monoclinic Ca2Al3Ga5 (P2, No. 3) by DFT (LDA) (remark: doubtful: it includes the strain energy of another functional's geometry) => relative energy vs. C222 ordering 60.18 meV/atom
tetragonal HfMn2Hg3 (P4/mmm, No. 123) by HSE03 => mean density of states in a window of roughly ±0.4 eV centred on E_F 0.494 states/eV per atom, largest local magnetic moment (spin contribution) 4.607 μB
C2H8FN4O4P (Cc) by DFT (LDA) => calculated E_g^dir 5.063 eV
tetragonal Li4Sr4Bi3Sb (I4mm, No. 107), -0.75% uniaxial strain parallel to [100] by DFT-HSE06 => average volume per atom 28.8 Å³/atom
orthorhombic CoPtSi2 (Pmc21, No. 26) by TM => average volume per atom 13.0 Å³/atom
MgYNi4 (F-43m) by DFT (LDA) => formation energy per atom -0.43 eV atom⁻¹
tetragonal I (I4/mmm, No. 139) by vdW-DF3-opt1 (remark: doubtful) => avg. Fermi velocity v_F 13.05 10⁵ m/s
monoclinic Ba2Sr4N3H3 (C2/m, No. 12), (010) biaxial strain, ε_∥ = +1.5%, ε_⊥ = 0 by HSE03 => calculated VBM–CBM gap 2.41 eV
HgPbS (P3m1) by DFT-r2SCAN (remark: doubtful: it includes the strain energy of another functional's geometry) => formation energy per atom -0.34 eV atom⁻¹
monoclinic PbZrO3 (P21/m, No. 11), uniaxial ε_[010] = +2.4%, ε_⊥ = 0 by DFT-PBEsol (remark: doubtful) => reciprocal of the direction-averaged inverse hole effective mass 1.087 m_0
orthorhombic TiBr2I2 (Cmmm, No. 65) by SCAN (remark: doubtful) => electron effective mass 0.62 m_0
B7NAs6 (I-4m2) by r2SCAN+D3(BJ) (remark: doubtful: it includes the strain energy of another functional's geometry) => formation energy per atom -0.01 eV atom⁻¹
PdPtFe6 (P-6m2) by DFT-PBEsol (remark: doubtful: it relaxed to a cell whose proportions differ from the given one's by over 8%) => formation energy per atom 0.07 eV atom⁻¹
tetragonal Sc3O4Br (P4/mmm, No. 123), with the lattice vectors of Lu3O4Br by DFT-HSE06 => mean NN distance 2.292 Å, average distance from the Sc site to the atoms in its nearest-neighbour shell 2.189 Å
Li2PbGeSe4 (I-42m) by AM05 => stiffness matrix element C13 30.59 GPa, stiffness matrix element C33 46.47 GPa, stiffness matrix element C44 19.43 GPa, isotropic Poisson ratio (VRH) 0.307, v_L (polycrystal) 3.466 km s⁻¹, speed of sound (shear waves, polycrystal) 1.831 km s⁻¹
orthorhombic Ta2Ru3IrCo2 (Pmm2, No. 25) by DFT-PBEsol => formation energy per atom -0.29 eV atom⁻¹